CdHgZn5Se7 in R3m was studied in r²SCAN, where its average electron effective mass equals 0.10 m0. Within r²SCAN, K5AuI4 in C2/m, #12 is found to have an average electron effective mass of 0.94 m0. RaPbWO6 in P312 was studied in r²SCAN+rVV10, where its average electron effective mass equals 0.45 m0. Within LDA (VWN), HgGaCl in P3m1, #156 is found to have an average electron effective mass of 0.33 m0. Within DFT-LDA, Ag2CdSiSe2Te2 in C2, #5 (remark: doubtful: the gap is so narrow that the bands may be inverted) is found to have an average electron effective mass of 0.05 m0. MgAu2Se4 in I4_1/a, #88 was studied in r²SCAN, where its average electron effective mass equals 0.75 m0. Within HSE, LiZrRuSb in F-43m, #216 is found to have an average electron effective mass of 0.51 m0. ZnCd3S2Te2 in Fmm2, #42 was studied in r²SCAN, where its average electron effective mass equals 0.12 m0. SrCdNBr in R-3m, #166 was studied in r²SCAN+D3(BJ), where its average electron effective mass equals 0.22 m0. Within GGA-PBEsol, Pb2Sb2O4IBr in Pm, #6 (remark: doubtful) is found to have an average electron effective mass of 0.83 m0. Within rMS-RPBEl, AsTeBr in P63mc is found to have an average electron effective mass of 0.27 m0. Within mBJ, InAl2NP2 in I-4m2, #119 is found to have an average electron effective mass of 0.18 m0. Ba2CdIn2O6 in C2/m, #12 was studied in r²SCAN, where its average electron effective mass equals 0.38 m0. MgPb2SnTe3S in Pm was studied in r²SCAN+rVV10 (remark: doubtful: the gap is so narrow that the bands may be inverted), where its average electron effective mass equals 0.13 m0. Na2AuH5 in I4mm, #107 was studied in PBEsol+SOC, where its average electron effective mass equals 0.45 m0. B2Al2PSb2As in C2, #5 was studied in GGA-PBEsol (remark: doubtful: the gap is so narrow that the bands may be inverted), where its average electron effective mass equals 0.35 m0. Cd2HgBe2S5 in R3m, #160 was studied in GAM, where its average electron effective mass equals 0.23 m0. Within GGA-PBEsol, Li7O2Cl3 in I4/mmm is found to have an average electron effective mass of 0.55 m0. Within mBEEF, AgSO3 in P2_1/m, #11 is found to have an average electron effective mass of 1.15 m0. Ba2Ga2O5 in C2/m, #12 was studied in r²SCAN, where its average electron effective mass equals 0.37 m0. Within r²SCAN, CdIn2SiO6 in R-3, #148 is found to have an average electron effective mass of 0.24 m0. CsKBi2O4 in C2, #5 was studied in GGA-PBEsol, where its average electron effective mass equals 0.70 m0. Ca2V2O7 in C2/m, #12 was studied in GGA-PBEsol (remark: doubtful), where its average electron effective mass equals 1.93 m0. Within r²SCAN, Sr3In4O9 in R32, #155 is found to have an average electron effective mass of 0.31 m0. LiGaS2 in I-42d was studied in BEEF-vdW, where its average electron effective mass equals 0.39 m0. Sn3SiO8 in P3, #143 was studied in r²SCAN, where its average electron effective mass equals 0.50 m0. LuAlBr5Cl in P1, #1 was studied in DFT-LDA, where its average electron effective mass equals 0.62 m0. Within r²SCAN, Na2SiSO6 in R3, #146 is found to have an average electron effective mass of 0.63 m0. ScSbV2O8 in P2 was studied in r²SCAN (remark: doubtful), where its average electron effective mass equals 2.69 m0. Sr2Sn in Fm-3m, #225 was studied in PBEsol+SOC, where its average electron effective mass equals 0.48 m0. Within r²SCAN, PbMgSnTe3 in Imm2, #44 is found to have an average electron effective mass of 0.22 m0. Within r²SCAN+rVV10, Sc2Se3 in P-3m1, #164 is found to have an average electron effective mass of 0.59 m0.